When the [Sn(SO4)(H2O)3] species in an aqueous medium (distorted seesaw, singlet, ligand bound by 1 sulfuryl O; ligand, in any protonation state: sulfate) is calculated with B3LYP-D4/C-PCM with no outer waters, the bond length from Sn to the ligand's sulfuryl O is 2.179 Å, the d_min(Sn–OH2) is 2.311 angstrom and the greatest tin–oxygen bond length to an aqua ligand is 2.519 angstrom.